Calculations on Dy2O3(110) (Ia-3) on Cs2SnCl6(110) (Fm-3m) with r2SCAN+rVV10 with HSE06 band edges (remark: 4f levels left out) yield a valence band lineup (Dy2O3 measured from Cs2SnCl6) of 1.79 eV and a conduction band lineup (Dy2O3 measured from Cs2SnCl6) of 3.36 eV.
Calculations on BeO(11-20) (P6_3mc) on Nb2O5(001) (C2/c) with r2SCAN+rVV10 with HSE06 band edges yield a valence band lineup (BeO measured from Nb2O5) of -0.223 eV and a conduction band lineup (BeO measured from Nb2O5) of 5.27 eV.
Calculations on P4/nmm ThOSe(001) on Fd-3m Ge(100) with r2SCAN+rVV10 with HSE06 band edges yield a valence band lineup (ThOSe measured from Ge) of -1.20 eV and a conduction band lineup (ThOSe measured from Ge) of -0.562 eV.
Calculations on Ga2Te5(100) (I4/m) on CuInSe2(101) (I-42d) with r2SCAN+rVV10 with HSE06 band edges yield a valence band lineup (Ga2Te5 measured from CuInSe2) of -0.812 eV and a conduction band lineup (Ga2Te5 measured from CuInSe2) of -0.0581 eV.